Relaxed structures from a DFT study of the reaction CoCp(CO)2 → Co(C5H5)(CO)* + CO* (dissociative adsorption) on bare Ti(0001)

They can include metastable forms and reference structures, such as a clean host or a free molecule. Learned potentials proposed many of the starting structures, and made any amorphous part.

A slab (C7CoH5O2Ti64, net moment 8.2 μB), relaxed in r2SCAN+rVV10 with the first 32 atoms held:
79
Lattice="11.7103 0 0 -5.8552 10.1414 0 0 0 25" pbc="T T F"
Ti 0 1.69 6
Ti 2.928 1.69 6
Ti 5.855 1.69 6
Ti 8.783 1.69 6
Ti -1.464 4.226 6
Ti 1.464 4.226 6
Ti 4.391 4.226 6
Ti 7.319 4.226 6
Ti -2.928 6.761 6
Ti 0 6.761 6
Ti 2.928 6.761 6
Ti 5.855 6.761 6
Ti -4.391 9.296 6
Ti -1.464 9.296 6
Ti 1.464 9.296 6
Ti 4.391 9.296 6
Ti 1.464 0.845 8.313
Ti 4.391 0.845 8.313
Ti 7.319 0.845 8.313
Ti 10.246 0.845 8.313
Ti 0 3.381 8.313
Ti 2.928 3.381 8.313
Ti 5.855 3.381 8.313
Ti 8.783 3.381 8.313
Ti -1.464 5.916 8.313
Ti 1.464 5.916 8.313
Ti 4.391 5.916 8.313
Ti 7.319 5.916 8.313
Ti -2.928 8.451 8.313
Ti 0 8.451 8.313
Ti 2.928 8.451 8.313
Ti 5.855 8.451 8.313
Ti 7.319 4.316 10.642
Ti 5.896 1.651 10.669
Ti 8.742 1.651 10.669
Ti -1.317 4.249 10.694
Ti 4.244 4.249 10.695
Ti 0.034 6.799 10.716
Ti 2.894 6.799 10.717
Ti -4.391 9.263 10.723
Ti -0.103 1.713 10.775
Ti 3.031 1.712 10.776
Ti -2.971 6.702 10.797
Ti 5.899 6.702 10.798
Ti -1.488 9.251 10.777
Ti 4.415 9.252 10.777
Ti 1.464 4.076 10.85
Ti 1.463 9.391 10.859
Ti 1.464 0.812 12.826
Ti 5.817 3.509 12.755
Ti 8.821 3.508 12.755
Ti 1.464 5.83 12.916
Ti -1.413 5.933 12.876
Ti 4.341 5.933 12.877
Ti 4.471 0.78 13.017
Ti 10.166 0.78 13.018
Ti -2.954 8.414 12.96
Ti 0.016 8.403 12.972
Ti 2.911 8.404 12.972
Ti 5.882 8.415 12.961
Ti -0.07 3.287 13.1
Ti 2.997 3.287 13.1
Ti 7.32 5.822 13.13
Ti 7.319 0.94 13.22
C 5.849 1.939 14.195
C 8.789 1.94 14.196
O 4.566 2.489 14.183
O 10.072 2.489 14.183
Co 7.319 2.956 14.952
H 7.323 5.881 15.504
C 7.32 4.848 15.857
H -2.215 4.384 16.084
H 5.143 4.394 16.078
C 6.168 4.107 16.254
C 8.468 4.102 16.258
C 6.608 2.925 16.92
C 8.022 2.922 16.923
H 8.658 2.145 17.317
H 5.968 2.15 17.313

A slab (C7CoH5O2Ti64, net moment 8.1 μB), relaxed in r2SCAN+rVV10 with the first 32 atoms held:
79
Lattice="11.7103 0 0 -5.8552 10.1414 0 0 0 25" pbc="T T F"
Ti 0 1.69 6
Ti 2.928 1.69 6
Ti 5.855 1.69 6
Ti 8.783 1.69 6
Ti -1.464 4.226 6
Ti 1.464 4.226 6
Ti 4.391 4.226 6
Ti 7.319 4.226 6
Ti -2.928 6.761 6
Ti 0 6.761 6
Ti 2.928 6.761 6
Ti 5.855 6.761 6
Ti -4.391 9.296 6
Ti -1.464 9.296 6
Ti 1.464 9.296 6
Ti 4.391 9.296 6
Ti 1.464 0.845 8.313
Ti 4.391 0.845 8.313
Ti 7.319 0.845 8.313
Ti 10.246 0.845 8.313
Ti 0 3.381 8.313
Ti 2.928 3.381 8.313
Ti 5.855 3.381 8.313
Ti 8.783 3.381 8.313
Ti -1.464 5.916 8.313
Ti 1.464 5.916 8.313
Ti 4.391 5.916 8.313
Ti 7.319 5.916 8.313
Ti -2.928 8.451 8.313
Ti 0 8.451 8.313
Ti 2.928 8.451 8.313
Ti 5.855 8.451 8.313
Ti 7.319 4.316 10.644
Ti 5.897 1.653 10.669
Ti 8.74 1.654 10.67
Ti -1.318 4.247 10.698
Ti 4.246 4.247 10.698
Ti 0.034 6.797 10.717
Ti 2.892 6.797 10.717
Ti -4.392 9.259 10.724
Ti -0.102 1.711 10.775
Ti 3.03 1.711 10.776
Ti -2.965 6.705 10.796
Ti 5.892 6.704 10.796
Ti -1.487 9.253 10.776
Ti 4.414 9.252 10.776
Ti 1.464 4.076 10.852
Ti 1.464 9.391 10.856
Ti 1.464 0.809 12.825
Ti 5.819 3.509 12.763
Ti 8.82 3.509 12.764
Ti 1.463 5.829 12.919
Ti -1.41 5.933 12.88
Ti 4.336 5.933 12.881
Ti 4.471 0.78 13.016
Ti 10.168 0.778 13.014
Ti -2.95 8.418 12.962
Ti 0.015 8.403 12.97
Ti 2.912 8.402 12.97
Ti 5.877 8.417 12.962
Ti -0.069 3.284 13.102
Ti 2.997 3.284 13.103
Ti 7.318 5.84 13.116
Ti 7.319 0.935 13.22
C 5.849 1.933 14.197
C 8.791 1.93 14.196
O 4.567 2.485 14.185
O 10.072 2.483 14.186
Co 7.321 2.934 14.961
H 7.266 5.854 15.522
C 7.295 4.825 15.878
H 5.134 4.316 16.126
H -2.226 4.41 16.066
C 6.168 4.054 16.287
C 8.466 4.103 16.254
C 6.644 2.879 16.94
C 8.058 2.909 16.918
H 6.029 2.087 17.339
H 8.718 2.143 17.296

A slab (C7CoH5O2Ti64, net moment 7.8 μB), relaxed in r2SCAN+rVV10 with the first 32 atoms held:
79
Lattice="11.7103 0 0 -5.8552 10.1414 0 0 0 25" pbc="T T F"
Ti 0 1.69 6
Ti 2.928 1.69 6
Ti 5.855 1.69 6
Ti 8.783 1.69 6
Ti -1.464 4.226 6
Ti 1.464 4.226 6
Ti 4.391 4.226 6
Ti 7.319 4.226 6
Ti -2.928 6.761 6
Ti 0 6.761 6
Ti 2.928 6.761 6
Ti 5.855 6.761 6
Ti -4.391 9.296 6
Ti -1.464 9.296 6
Ti 1.464 9.296 6
Ti 4.391 9.296 6
Ti 1.464 0.845 8.313
Ti 4.391 0.845 8.313
Ti 7.319 0.845 8.313
Ti 10.246 0.845 8.313
Ti 0 3.381 8.313
Ti 2.928 3.381 8.313
Ti 5.855 3.381 8.313
Ti 8.783 3.381 8.313
Ti -1.464 5.916 8.313
Ti 1.464 5.916 8.313
Ti 4.391 5.916 8.313
Ti 7.319 5.916 8.313
Ti -2.928 8.451 8.313
Ti 0 8.451 8.313
Ti 2.928 8.451 8.313
Ti 5.855 8.451 8.313
Ti 5.903 1.689 10.674
Ti 8.736 1.687 10.674
Ti -1.346 4.229 10.735
Ti 4.274 4.227 10.735
Ti 7.317 4.318 10.675
Ti 0.045 6.782 10.72
Ti 2.883 6.782 10.72
Ti -4.391 9.248 10.737
Ti -0.083 1.707 10.769
Ti 3.008 1.707 10.768
Ti -2.929 6.735 10.77
Ti 5.858 6.737 10.77
Ti -1.473 9.259 10.761
Ti 4.403 9.261 10.762
Ti 1.463 9.398 10.839
Ti 1.464 4.087 10.87
Ti 1.462 0.814 12.835
Ti 8.785 3.516 12.85
Ti 5.851 3.517 12.854
Ti 1.464 5.824 12.944
Ti -1.41 5.941 12.889
Ti 4.339 5.94 12.888
Ti 4.461 0.779 12.982
Ti 10.174 0.78 12.986
Ti 7.321 5.962 13.012
Ti -2.93 8.448 12.964
Ti 0.021 8.394 12.956
Ti 2.908 8.395 12.955
Ti 5.858 8.449 12.965
Ti -0.08 3.275 13.112
Ti 3.006 3.274 13.112
Ti 7.32 0.899 13.207
C 5.837 1.855 14.207
C 8.798 1.86 14.21
O 4.572 2.454 14.201
O 10.063 2.459 14.2
Co 7.315 2.705 15.075
H 8.51 5.199 15.919
H 5.81 4.993 15.958
C 7.936 4.34 16.235
C 6.515 4.233 16.26
C 8.469 3.122 16.749
H 9.517 2.878 16.817
C 6.186 2.953 16.798
H 5.188 2.56 16.909
C 7.39 2.272 17.118
H 7.472 1.277 17.525

A slab (C7CoH5O2Ti64, net moment 8.2 μB), relaxed in r2SCAN+rVV10 with the first 32 atoms held:
79
Lattice="11.7103 0 0 -5.8552 10.1414 0 0 0 25" pbc="T T F"
Ti 0 1.69 6
Ti 2.928 1.69 6
Ti 5.855 1.69 6
Ti 8.783 1.69 6
Ti -1.464 4.226 6
Ti 1.464 4.226 6
Ti 4.391 4.226 6
Ti 7.319 4.226 6
Ti -2.928 6.761 6
Ti 0 6.761 6
Ti 2.928 6.761 6
Ti 5.855 6.761 6
Ti -4.391 9.296 6
Ti -1.464 9.296 6
Ti 1.464 9.296 6
Ti 4.391 9.296 6
Ti 1.464 0.845 8.313
Ti 4.391 0.845 8.313
Ti 7.319 0.845 8.313
Ti 10.246 0.845 8.313
Ti 0 3.38 8.313
Ti 2.928 3.38 8.313
Ti 5.855 3.38 8.313
Ti 8.783 3.38 8.313
Ti -1.464 5.916 8.313
Ti 1.464 5.916 8.313
Ti 4.391 5.916 8.313
Ti 7.319 5.916 8.313
Ti -2.928 8.451 8.313
Ti 0 8.451 8.313
Ti 2.928 8.451 8.313
Ti 5.855 8.451 8.313
Ti -1.542 9.252 10.643
Ti -0.05 1.705 10.714
Ti 5.906 1.671 10.668
Ti 2.838 1.807 10.697
Ti -1.476 4.173 10.714
Ti 0.056 6.625 10.698
Ti 5.882 6.776 10.723
Ti 1.473 9.351 10.668
Ti 4.423 4.132 10.776
Ti 7.351 4.269 10.777
Ti -2.898 6.824 10.799
Ti 2.861 6.837 10.776
Ti -4.322 9.291 10.799
Ti 4.444 9.301 10.777
Ti 8.699 1.643 10.859
Ti 1.59 4.298 10.851
Ti 4.26 0.812 12.762
Ti 4.423 5.936 12.831
Ti -0.094 8.354 12.761
Ti 1.418 0.887 12.877
Ti 0.076 3.424 12.919
Ti -1.451 5.854 12.877
Ti 10.282 0.885 12.97
Ti 5.952 3.345 13.01
Ti 8.833 3.392 12.97
Ti 7.334 5.955 12.961
Ti 5.896 8.446 12.961
Ti 2.945 8.553 13.011
Ti 3.045 3.373 13.101
Ti 1.515 6.022 13.102
Ti -2.856 8.493 13.127
Ti 7.239 0.799 13.218
C 5.64 1.576 14.192
O 4.522 2.411 14.182
O 1.42 7.782 14.182
C 1.257 9.168 14.193
Co -0.35 9.94 14.955
H -2.872 8.468 15.52
C -1.982 8.991 15.872
H 3.171 0.961 16.083
H -0.485 7.347 16.098
C 3.936 0.22 16.261
C -0.758 8.377 16.269
C 5.181 0.439 16.92
C 0.04 9.359 16.926
H 5.531 1.384 17.305
H 1.034 9.204 17.317

A slab (C7CoH5O2Ti64, net moment 8.1 μB), relaxed in r2SCAN+rVV10 with the first 32 atoms held:
79
Lattice="11.7103 0 0 -5.8552 10.1414 0 0 0 25" pbc="T T F"
Ti 0 1.69 6
Ti 2.928 1.69 6
Ti 5.855 1.69 6
Ti 8.783 1.69 6
Ti -1.464 4.226 6
Ti 1.464 4.226 6
Ti 4.391 4.226 6
Ti 7.319 4.226 6
Ti -2.928 6.761 6
Ti 0 6.761 6
Ti 2.928 6.761 6
Ti 5.855 6.761 6
Ti -4.391 9.296 6
Ti -1.464 9.296 6
Ti 1.464 9.296 6
Ti 4.391 9.296 6
Ti 1.464 0.845 8.313
Ti 4.391 0.845 8.313
Ti 7.319 0.845 8.313
Ti 10.246 0.845 8.313
Ti 0 3.381 8.313
Ti 2.928 3.381 8.313
Ti 5.855 3.381 8.313
Ti 8.783 3.381 8.313
Ti -1.464 5.916 8.313
Ti 1.464 5.916 8.313
Ti 4.391 5.916 8.313
Ti 7.319 5.916 8.313
Ti -2.928 8.451 8.313
Ti 0 8.451 8.313
Ti 2.928 8.451 8.313
Ti 5.855 8.451 8.313
Ti 0.081 1.782 10.624
Ti 5.857 1.635 10.712
Ti 3.007 1.714 10.73
Ti 8.664 1.743 10.676
Ti 4.358 4.215 10.743
Ti -2.91 6.744 10.718
Ti 0.018 6.727 10.723
Ti 2.832 6.818 10.728
Ti 4.385 9.168 10.685
Ti -1.535 9.298 10.726
Ti -1.433 4.133 10.787
Ti 1.51 4.191 10.829
Ti 7.356 4.289 10.758
Ti 5.9 6.807 10.786
Ti -4.521 9.271 10.784
Ti 1.507 9.419 10.802
Ti 10.388 0.849 12.663
Ti 1.482 0.861 12.815
Ti 4.341 5.961 12.825
Ti -0.004 8.43 12.842
Ti 5.885 3.491 12.939
Ti -1.47 5.933 12.894
Ti -3.03 8.422 12.913
Ti 4.355 0.728 12.995
Ti 8.785 3.385 13.027
Ti 1.457 5.875 12.954
Ti 7.336 5.986 12.961
Ti 2.898 8.505 13.015
Ti 0.006 3.346 13.055
Ti 3.033 3.294 13.069
Ti 5.662 8.536 13.211
Ti 7.373 0.974 13.415
C 5.731 1.774 14.109
O 10.252 2.469 14.136
C 9.157 1.603 14.19
O 4.549 2.465 14.212
Co 3.639 9.965 14.744
H 5.55 7.868 15.426
H 2.91 7.383 15.708
C 4.8 8.609 15.734
C 3.403 8.316 15.949
H 0.183 0.236 16.347
C 5.077 9.887 16.326
C 2.831 9.433 16.616
C 9.72 0.245 16.845
H 1.797 9.537 16.905
H 9.582 1.219 17.289

A slab (C7CoH5O2Ti64, net moment 7.8 μB), relaxed in r2SCAN+rVV10 with the first 32 atoms held:
79
Lattice="11.7103 0 0 -5.8552 10.1414 0 0 0 25" pbc="T T F"
Ti 0 1.69 6
Ti 2.928 1.69 6
Ti 5.855 1.69 6
Ti 8.783 1.69 6
Ti -1.464 4.226 6
Ti 1.464 4.226 6
Ti 4.391 4.226 6
Ti 7.319 4.226 6
Ti -2.928 6.761 6
Ti 0 6.761 6
Ti 2.928 6.761 6
Ti 5.855 6.761 6
Ti -4.391 9.296 6
Ti -1.464 9.296 6
Ti 1.464 9.296 6
Ti 4.391 9.296 6
Ti 1.464 0.845 8.313
Ti 4.391 0.845 8.313
Ti 7.319 0.845 8.313
Ti 10.246 0.845 8.313
Ti 0 3.381 8.313
Ti 2.928 3.381 8.313
Ti 5.855 3.381 8.313
Ti 8.783 3.381 8.313
Ti -1.464 5.916 8.313
Ti 1.464 5.916 8.313
Ti 4.391 5.916 8.313
Ti 7.319 5.916 8.313
Ti -2.928 8.451 8.313
Ti 0 8.451 8.313
Ti 2.928 8.451 8.313
Ti 5.855 8.451 8.313
Ti 7.187 4.342 10.644
Ti 8.785 1.537 10.69
Ti 2.919 1.702 10.682
Ti -1.343 4.292 10.659
Ti 2.892 6.722 10.733
Ti 0.058 6.814 10.71
Ti -1.45 9.228 10.704
Ti 4.498 9.286 10.748
Ti -0.14 1.764 10.766
Ti 5.995 1.785 10.793
Ti 1.394 4.129 10.828
Ti 4.348 4.142 10.767
Ti -2.971 6.734 10.832
Ti 5.863 6.766 10.77
Ti -4.325 9.254 10.779
Ti 1.424 9.407 10.822
Ti 8.746 3.453 12.607
Ti 1.373 0.88 12.801
Ti 4.433 0.869 12.852
Ti 1.428 5.85 12.936
Ti -1.392 5.917 12.867
Ti 4.377 5.901 12.883
Ti 2.947 8.434 12.86
Ti 10.148 0.762 13.036
Ti 2.885 3.338 12.953
Ti 0.051 8.444 12.997
Ti 5.946 8.42 12.968
Ti 5.89 3.412 13.072
Ti 7.324 5.904 13.091
Ti -2.771 8.512 13.097
Ti -0.218 3.28 13.175
Ti 7.233 0.955 13.548
C 7.634 2.851 14.231
O 7.404 4.232 14.202
C -0.159 10.099 14.248
O -1.357 9.435 14.282
Co 9.409 2.301 14.728
H 0.463 2.859 15.354
H 11.232 0.354 15.721
C -0.55 2.607 15.699
C 10.692 1.264 15.945
C -1.489 3.519 16.288
H -1.404 4.595 16.3
C 9.445 1.369 16.621
C 9.167 2.752 16.823
H 8.821 0.546 16.931
H 8.264 3.147 17.263

A slab (C7CoH5O2Ti64, net moment 8.8 μB), relaxed in r2SCAN+rVV10 with the first 32 atoms held:
79
Lattice="11.7103 0 0 -5.8552 10.1414 0 0 0 25" pbc="T T F"
Ti 0 1.69 6
Ti 2.928 1.69 6
Ti 5.855 1.69 6
Ti 8.783 1.69 6
Ti -1.464 4.226 6
Ti 1.464 4.226 6
Ti 4.391 4.226 6
Ti 7.319 4.226 6
Ti -2.928 6.761 6
Ti 0 6.761 6
Ti 2.928 6.761 6
Ti 5.855 6.761 6
Ti -4.391 9.296 6
Ti -1.464 9.296 6
Ti 1.464 9.296 6
Ti 4.391 9.296 6
Ti 1.464 0.845 8.313
Ti 4.391 0.845 8.313
Ti 7.319 0.845 8.313
Ti 10.246 0.845 8.313
Ti 0 3.381 8.313
Ti 2.928 3.381 8.313
Ti 5.855 3.381 8.313
Ti 8.783 3.381 8.313
Ti -1.464 5.916 8.313
Ti 1.464 5.916 8.313
Ti 4.391 5.916 8.313
Ti 7.319 5.916 8.313
Ti -2.928 8.451 8.313
Ti 0 8.451 8.313
Ti 2.928 8.451 8.313
Ti 5.855 8.451 8.313
Ti -1.466 9.13 10.627
Ti 8.748 1.64 10.694
Ti -0.009 1.664 10.69
Ti 2.772 1.839 10.667
Ti 5.954 1.775 10.671
Ti 5.907 6.733 10.716
Ti -2.975 6.785 10.739
Ti 4.376 9.305 10.748
Ti -1.485 4.156 10.767
Ti 4.381 4.156 10.769
Ti 7.348 4.249 10.799
Ti 1.565 4.323 10.815
Ti 0.055 6.761 10.776
Ti 2.922 6.876 10.772
Ti -4.262 9.383 10.774
Ti 1.362 9.378 10.836
Ti 4.281 0.799 12.561
Ti 10.35 0.858 12.928
Ti 0.125 3.38 12.883
Ti -1.472 5.875 12.86
Ti 4.391 5.97 12.851
Ti 5.929 8.441 12.854
Ti 1.458 0.908 12.95
Ti 5.845 3.388 13.007
Ti 7.34 5.92 12.966
Ti 1.544 5.985 12.996
Ti -2.886 8.411 13.031
Ti 8.787 3.314 13.096
Ti -0.059 8.463 13.093
Ti 2.904 8.638 13.053
Ti 3.056 3.321 13.153
Ti 7.022 0.849 13.279
C 8.81 1.613 14.049
C 5.339 0.141 14.205
O 8.829 0.24 14.227
O -1.58 9.376 14.172
Co 4.853 1.947 14.695
H 3.072 4.12 15.354
C 3.766 3.338 15.694
H 5.73 4.445 15.74
C 5.171 3.541 15.95
C 3.393 2.068 16.249
H 2.398 1.65 16.261
C 5.656 2.375 16.598
C 4.562 1.479 16.775
H 6.679 2.193 16.891
H 4.628 0.487 17.194

A slab (C7CoH5O2Ti64, net moment 9.4 μB), relaxed in r2SCAN+rVV10 with the first 32 atoms held:
79
Lattice="11.7103 0 0 -5.8552 10.1414 0 0 0 25" pbc="T T F"
Ti 0 1.69 6
Ti 2.928 1.69 6
Ti 5.855 1.69 6
Ti 8.783 1.69 6
Ti -1.464 4.226 6
Ti 1.464 4.226 6
Ti 4.391 4.226 6
Ti 7.319 4.226 6
Ti -2.928 6.761 6
Ti 0 6.761 6
Ti 2.928 6.761 6
Ti 5.855 6.761 6
Ti -4.391 9.296 6
Ti -1.464 9.296 6
Ti 1.464 9.296 6
Ti 4.391 9.296 6
Ti 1.464 0.845 8.313
Ti 4.391 0.845 8.313
Ti 7.319 0.845 8.313
Ti 10.246 0.845 8.313
Ti 0 3.38 8.313
Ti 2.928 3.38 8.313
Ti 5.855 3.38 8.313
Ti 8.783 3.38 8.313
Ti -1.464 5.916 8.313
Ti 1.464 5.916 8.313
Ti 4.391 5.916 8.313
Ti 7.319 5.916 8.313
Ti -2.928 8.451 8.313
Ti 0 8.451 8.313
Ti 2.928 8.451 8.313
Ti 5.855 8.451 8.313
Ti 0.067 6.619 10.648
Ti 1.533 9.325 10.637
Ti 5.865 1.577 10.743
Ti -0.003 1.699 10.737
Ti 2.97 1.738 10.729
Ti 4.374 4.269 10.727
Ti 7.37 4.294 10.68
Ti 5.823 6.76 10.737
Ti -1.556 9.344 10.681
Ti 4.407 9.33 10.741
Ti -1.555 4.125 10.756
Ti 1.433 4.246 10.757
Ti 2.936 6.778 10.845
Ti -2.848 6.893 10.776
Ti -4.334 9.244 10.794
Ti 8.663 1.719 10.865
Ti -0.091 8.272 12.688
Ti -1.443 5.864 12.831
Ti 1.458 0.874 12.87
Ti 10.246 0.903 12.942
Ti 5.796 3.301 12.862
Ti -0.023 3.404 12.938
Ti 2.888 3.417 12.895
Ti 7.381 6.1 12.948
Ti 5.852 8.495 12.906
Ti 4.36 0.816 13
Ti 4.536 5.856 13.022
Ti 2.943 8.507 13.017
Ti 7.226 0.691 13.134
Ti 8.718 3.388 13.132
Ti 1.511 5.959 13.062
Ti -2.789 8.578 13.209
C 7.225 4.295 13.999
O 6.036 4.967 14.144
O 1.433 7.68 14.14
C 1.217 9.065 14.161
Co -0.474 9.667 14.727
H -3.252 9.022 15.429
H 3.469 1.426 15.666
C -2.236 9.32 15.72
C 4.045 0.544 15.915
H -1.286 7.386 16.346
C -1.25 8.464 16.314
C 5.301 0.51 16.581
C -0.222 9.286 16.822
H 5.893 1.367 16.859
H 0.697 8.937 17.268
